Ag3SSe3V [R3m], P_S, 1/4 substitution by MACE-MPA-0+D3(BJ) (machine-learned potential) -> substitution energy 1.4 eV
AgAs4Cu3Sr2 [C222], Li_Cu (4-fold site), 1/9 substitution by PBEsol -> substitution energy -1.1 eV
Cr2GaO8Rb [C2/m], Ca_Rb, 1/4 substitution by PBEsol -> substitution energy -1.5 eV
S2Sn [I4_1/amd], Ta_Sn, 1/8 substitution by r2SCAN (remark: doubtful) -> substitution energy -1.4 eV
Cd5Hg3S4Se4 [R3m], As substituting for Se (site 2 of 4), 1 in 12 by vdW-DF3-opt2 -> substitution energy 1.2 eV
Al11Co [P-3m1], Pt_Co, 1/4 substitution by HSE06 (remark: doubtful) -> substitution energy -1.7 eV
Co4TaZr [F-43m], Al_Co, 1/16 substitution by r2SCAN -> substitution energy -0.7 eV
triclinic IrTe2 [P-1], As substituting for Te (site 3 of 5), 1 in 30 by HSE06 (remark: doubtful: it includes the strain energy of another functional's geometry) -> substitution energy 0.4 eV
cubic CdS [F-43m], Se_S, 1/16 substitution by PBEsol -> substitution energy 0.2 eV
Na2AgSbBr6 [R3], I substituting for Br (site 1 of 2), 1 in 24 by PBEsol -> substitution energy 0.4 eV
HfPd9Zn2 [P4/mmm], In_Zn, 1/4 substitution by r2SCAN -> substitution energy -0.6 eV
orthorhombic MgN2Sn, Nb_Sn, 1/8 substitution by r2SCAN -> substitution energy -2.0 eV
SrCu7O12 [Im-3], N substituting for O, 1 in 24 by r2SCAN -> substitution energy 3.7 eV
CoIrMo2 [P4/mmm], Mn_Co, 1/8 substitution by PBEsol -> substitution energy 0.3 eV
MgLaIr2Ge2 [P-3m1], Ba substituting for La, 1 in 6 by r2SCAN (remark: doubtful) -> substitution energy 1.3 eV
V2Te [P4/nmm], N substituting for Te, 1 in 8 by HSE06+D3(BJ) -> substitution energy -0.9 eV
AgCu7 [Fmmm], Au_Ag, 1/4 substitution by PET-OMAD-S (machine-learned potential) -> substitution energy -0.5 eV
ordered W0.5Mo0.5Te2 [P-6m2], Br_Te (next to 3 Mo), 1/16 substitution by PET-MAD-S 1.6 (machine-learned potential) (remark: doubtful: it includes the strain energy of another functional's geometry) -> substitution energy 0.2 eV
La2LiO6Ru [C2/m], Mn_Ru, 1/4 substitution by PBEsol (remark: not the ground state) -> substitution energy -2.2 eV
Al2CaSi2 [P6_3/mmc], As_Si, 1/12 substitution by HSE06 -> substitution energy -1.0 eV
Au4Ti [C2/m], Bi_Ti, 1/6 substitution by r2SCAN -> substitution energy 2.5 eV
WPt6Cu [P4/mmm], Ni substituting for Cu, 1 in 4 by PET-OMat-S (machine-learned potential) -> substitution energy 0.4 eV
V4In2CN [P-3m1], O substituting for C, 1 in 4 by LDA (remark: doubtful: it includes the strain energy of another functional's geometry) -> substitution energy -2.4 eV
SnTa3 [Pm-3n], Cu_Ta, 1/24 substitution by r2SCAN -> substitution energy 0.8 eV